Calculated properties

With TASK, we obtain for an O vacancy near the interface of HfSiO4 on Si(001) (2.7 Å into the amorphous HfSiO4 from interface 1, the upper (001) face of Si against HfSiO4, at a site bonded to 2 Hf + 1 Si) (remark: one site in one model; a metastable level in HSE06; includes a wider rearrangement of the stack; the same calculation in HSE06 missed its lab check) a transition level above valence band of Si (+1/0) of 0.42 eV.
With HISS, we obtain for interstitial H in the Si3N4/Si(111) interface region (5.8 Å into the Si from interface 1, bonded to 2 Si at charge +1, bonded to 1 Si at charge -1) (remark: one site in one model; the same calculation in HSE06 missed its lab check) a transition level above valence band of Si (+1/-1) of 1.12 eV.